First-principles data

According to r²SCAN, SrPdPtP in Imm2, #44 has a DOS(E_F) (with SOC) of 0.33 per eV per atom.
According to r2SCAN+rVV10, C2H8Li2N8O8 in C2/c, #15 has an electron DOS effective mass of 15 mₑ, an effective density of states for electrons at T = 300 K of 1.5e+21 cm^-3, an energy separation to the next conduction band of 0.00 eV, a hole effective mass m_p* of 1.3 mₑ, a hole DOS effective mass of 3.4 mₑ and an effective valence band density of states (300 K) of 1.6e+20 cm^-3.
At the r²SCAN level, Cs3AcF7 in Cm, #8 shows a magnetization M of 0.09 μB/atom.
At the r²SCAN level, Tb4Ni13C4 in Cmmm, #65 shows an interband part of Im ε(ω) at a photon energy of 0.5 eV of 74, an interband part of Im ε(ω) at a photon energy of 0.75 eV of 47, an interband part of Im ε(ω) at a photon energy of 1 eV of 33, an interband part of Im ε(ω) at a photon energy of 1.25 eV of 27, an interband part of Im ε(ω) at a photon energy of 1.5 eV of 23 and an interband part of Im ε(ω) at a photon energy of 2 eV of 19.